Calculated properties

DFT (PBEsol) gives ordered K0.5Li0.5BeSb (P-3m1) a me* of 0.40 m₀.

Measurements on unstrained CaO2 (tetragonal, I4/mmm) find a refractive index of 1.895 (at 589 nm). HSE06+BSE predicts that calcium oxide (CaO2) (C2/c) (uniaxial strain ∥ [010]: +2%) has an Eb^exc of the direct-exciton ground state of 2.008 eV, a lowest optically allowed excitonic transition energy of 4.780 eV and a refractive index at λ = 589 nm from the Bethe–Salpeter equation of 1.861.

DFT (PBEsol) gives Sc4GeSe2Te (P2/m) a mean atomic volume of 21 A^3/atom.

DFT (PBEsol) gives Ag2CdSiTe4 (I-42m) a formation energy of -0.1 eV atom⁻¹.